(101)-oriented α-cristobalite SiO₂ with a single-silanol surface concentration of 4.9 × 10¹⁴ cm⁻², C atom (in C4H11HfO2; bonded to 3 H and C; one of 2 alike) of the adsorbed product of the step O-Hf(OEt)3* → O-HfH(OEt)2* + MeCH=O (earlier: Hf(OEt)4 monomer binds at O-H and loses OEt as EtOH), adsorption density 0.61 nm⁻² by r2SCAN+rVV10 (remark: the product may have lower forms) => interatomic distance between bonded C and H atoms 1.09 Å, r(C-C) 1.52 Å, height relative to the topmost heavy atom of the surface before adsorption 3.7 Å